Simulation summary

Formula  Symmetry  Case  Functional  Remark  Substitution energy [eV]
beta-Mg₂SiO₄  -  Ga replacing Si (Ga_Si), 1 in 4  WC  doubtful: it includes the strain energy of another functional's geometry  4.95
strontium aluminum oxide Sr₃AlO  Pm3̄m  Cl replacing O (Cl_O), 1 in 8  HSE06  doubtful: it includes the strain energy of another functional's geometry  2.27
chalcopyrite ZnSnAs₂  I4̄2d  Fe replacing Zn (Fe_Zn), 1 in 8  HSE06  doubtful: it includes the strain energy of another functional's geometry  0.61
ZrTa4C5  I4/mmm  Ti substituting for Ta (site 2 of 2), 1 in 20  HSE06  doubtful: it includes the strain energy of another functional's geometry  -0.84
Ti-Co-Ni-Zn compound TiCoNiZn  I4̄m2  Ir replacing Co (Ir_Co), 1 in 8  r2SCAN  -  -1.00
Rb₂GeAs₂  Ibam  Sb replacing As (Sb_As), 1 in 12  HSE06  -  0.33
Zr₃GeO₈  I4̄2m  Rh replacing Zr (Rh_Zr) (8-fold site), 1 in 6  r2SCAN  -  11.61
Ta2NbW3  C2/m  Mo substituting for Ta (site 2 of 3), 1 in 12  r2SCAN+SOC  doubtful: it includes the strain energy of another functional's geometry  -0.08
Zn₂SiO₄ phase II  -  Br replacing O (Br_O), 1 in 16  TM  doubtful: it includes the strain energy of another functional's geometry  4.77
BaP3  P21/c  K substituting for Ba, 1 in 8  PBEsol  -  2.19
hafnium ruthenium boride Hf₂Ru₆B  Fm3̄m  Cl replacing B (Cl_B), 1 in 4  r2SCAN  doubtful  2.35
Ni₃Se₄O₁₀Cl₂  C2/m  Ga replacing Se (Ga_Se), 1 in 8  PBEsol  not the ground state  -1.26
SrCuSF  P4/nmm  Br substituting for F, 1 in 8  BLYP  doubtful: it includes the strain energy of another functional's geometry  4.72
Ti-Mo compound TiMo₇  P4/mmm  Nb replacing Mo (Nb_Mo) (site 2 of 4), 1 in 28  HSE06  -  -0.17
ordered Ta₀.₅Nb₀.₅P  Pc  O replacing P (O_P) (next to 1 Nb and 5 Ta), 1 in 16  PBEsol  -  0.04
BaCaCu2Si2  P-3m1  Al substituting for Si, 1 in 8  AM05  doubtful: it includes the strain energy of another functional's geometry  0.83